First-principles data

r2SCAN run on RbHfF5 (Cmce) finished: ρ_calc = 5.71 g cm⁻³, energy above the convex hull of competing phases = -24 meV/atom, cohesive energy = 5.50 eV per atom
r2SCAN+rVV10 run on La2GeI2 (P-3m1) finished: ρ_calc = 5.33 g cm⁻³, energy above the convex hull of competing phases = -14 meV/atom, cohesive energy = 4.57 eV per atom
r2SCAN run on K2TaSbO6 (Fm-3m) finished: ρ_calc = 6.31 g cm⁻³, energy above the convex hull of competing phases = 13 meV/atom, cohesive energy = 5.27 eV per atom
r2SCAN+rVV10 run on MgZnTe2 (P-4m2) finished: ρ_calc = 4.66 g cm⁻³, energy above the convex hull of competing phases = 21 meV/atom, cohesive energy = 2.89 eV per atom
r2SCAN+rVV10 run on Li4Pb7 (Immm) finished: ρ_calc = 8.88 g cm⁻³, cohesive energy = 2.75 eV per atom, N(E_F) = 0.361 per eV per atom
r2SCAN run on yttrium dititanate (P2_1) finished: ρ_calc = 4.98 g cm⁻³, cohesive energy = 7.06 eV per atom; vs lab value: Y2Ti2O7 (pyrochlore, Fd-3m): density = 5.03 g/cm³ (directly measured density)
r2SCAN run on Co2NiBeSi4 (R-3m) finished: ρ_calc = 5.32 g cm⁻³, energy above the convex hull of competing phases = 35 meV/atom, cohesive energy = 4.98 eV per atom, N(E_F) = 0.30 per eV per atom
r2SCAN+rVV10 run on SnNb2CCl2 (P-3m1) finished: ρ_calc = 5.60 g cm⁻³, cohesive energy = 5.53 eV per atom, N(E_F) = 0.369 per eV per atom
r2SCAN+D4 run on hydrogen chloride (P4/nmm) finished: ρ_calc = 1.49 g cm⁻³, energy above the convex hull of competing phases = 37 meV/atom; vs lab value: HCl (β, Fm-3m): density = 1.47 g/cm³ (107 K)
optB86b-vdW run on Ca4Bi2Te3Cl2 (P-3m1) finished: ρ_calc = 4.81 g cm⁻³, energy above the convex hull of competing phases = 56 meV/atom
r2SCAN run on MoFeP2 (P6_3/mmc) finished: ρ_calc = 6.62 g cm⁻³, energy above the convex hull of competing phases = 43 meV/atom, cohesive energy = 4.80 eV per atom, N(E_F) = 0.32 per eV per atom
PBEsol run on ScRhPd2H2 (I-4m2) finished: ρ_calc = 9.21 g cm⁻³, N(E_F) = 0.20 per eV per atom